crystal	case	method	remark	result
Ga-site W with added H close to the a-Al2O3/a-InGaZnO4 interface	0.5 Å from interface 1 on the amorphous InGaZnO4 side	HISS	one site in one model; includes a wider rearrangement of the stack; not checked against measurements	H binding energy at fixed charge state q = +2 (free-atom reference, positive = bound) 2.13 eV
V_O–H complex near the a-SiO2/a-InGaZnO4 interface, model 2	0.4 Å from interface 1 on the amorphous SiO2 side	DFT-r2SCAN	one site in one model; includes a wider rearrangement of the stack; the passivant doesn't stay bonded at the defect; an unsure charge correction; its depth differs with its charge; not checked against measurements	binding energy with respect to atomic H (positive = exothermic binding) at EF = EV of amorphous InGaZnO4 5.24 eV; energy gain on capture of a free H atom (positive if bound), Fermi level at the centre of the a-InGaZnO4 gap 4.46 eV
In-site Mg with added H close to the a-Al2O3/a-In3GaZn2O8 interface	2.4 Å from interface 1 on the amorphous In3GaZn2O8 side	DFT-HSE06	one site in one model; not checked against measurements	H binding energy at fixed charge state q = 0 (free-atom reference, positive = bound) 5.24 eV; energy gain on capture of a free H atom (positive if bound), Fermi level at the a-In3GaZn2O8 conduction band minimum 3.91 eV
an O vacancy with added H near the interface of amorphous HfO2 on amorphous In3GaZn2O8	0.1 Å into the amorphous HfO2 from interface 1	DFT-HSE06	one site in one model; a lower structure may be missing; the passivant doesn't stay bonded at the defect; includes a wider rearrangement of the stack; not checked against measurements	H binding energy at fixed charge state q = +2 (free-atom reference, positive = bound) 2.20 eV; binding energy with respect to atomic H (positive = exothermic binding) at EF = EV of amorphous In3GaZn2O8 5.58 eV; energy gain on capture of a free H atom (positive if bound), Fermi level at the centre of the a-In3GaZn2O8 gap 4.45 eV; energy gain on capture of a free H atom (positive if bound), Fermi level at the a-In3GaZn2O8 conduction band minimum 3.32 eV
In-site Ge complexed with added H near the boundary between amorphous Al2O3 and the (001) face of bixbyite In2O3	3.7 Å away from interface 1, within the bixbyite In2O3	DFT-r2SCAN	one site in one model; not checked against measurements	H binding energy Eb (vs. free atom, EF at the bixbyite In2O3 VBM, positive = bound) 3.95 eV; binding energy relative to an isolated H atom with the Fermi level at midgap of bixbyite In2O3 (positive = bound) 3.12 eV; H binding energy Eb (free-atom reference, positive if bound, EF at the bixbyite In2O3 CBM) 2.29 eV
SiO2/Si(001) interface	Si dangling bond (backed by three Si, a model of the Pb1 centre) with added H near the interface, d_int = 0.7 Å (in Si, from interface #2)	DFT-HSE06	one site in one model; a lower structure may be missing; this method missed its lab check	H binding energy at fixed charge state q = 0 (free-atom reference, positive = bound) 3.48 eV; dissociation energy to release a free H atom with the Fermi level at the VBM of Si (positive if bound) 3.48 eV; H binding energy with respect to the isolated atom, Fermi energy at the centre of the Si band gap (positive if binding is favourable) 3.48 eV; binding energy relative to an isolated H atom with the Fermi level at the Si conduction band minimum (positive = bound) 3.30 eV
N on O's site with added H near the interface of amorphous HfO2 on amorphous InGa3Zn2O8	6.4 Å into the amorphous InGa3Zn2O8 from interface 1	DFT-r2SCAN	one site in one model; the passivant doesn't stay bonded at the defect; its depth differs with its charge; not checked against measurements	H binding energy at fixed charge state q = +1 (free-atom reference, positive = bound) 4.25 eV